Task: estimate the r2SCAN+rVV10 result for the reaction MoOF4 → MoOF3* + F* at a full inhibitor layer of acetic acid (bound by AcOH + OH* → C2H3O2* + H2O; 3.4 per nm²), less one molecule per cell, on a-SiO₂ (4.1 OH/nm²) (1.45 nm² cell) (remark: one patch of a glass that a learned potential made; the slab has a lower form).
Answer: transition-state Bader charge of the reacting Si atom 3.36 e, transition-state Bader charge of the reacting O atom -1.43 e, transition-state Bader charge of the reacting Mo atom 2.96 e and transition-state Bader charge of the reacting F atom -0.84 e